Simulation summary

| formula | symmetry | method | result |
|---|---|---|---|
| Cu2Au2Ga | C2/c | r²SCAN | mean Bader basin volume (Cu) 11.6 Å³; mean Bader basin volume (Au) 18.9 Å³; mean Bader basin volume (Ga) 12.2 Å³ |
| Ba2RhPt3Sb4 | P-4m2 | r²SCAN | mean Bader basin volume (Ba) 25.2 Å³; mean Bader basin volume (Rh) 21.9 Å³; mean Bader basin volume (Pt) 25.4 Å³; mean Bader basin volume (Sb) 23.2 Å³ |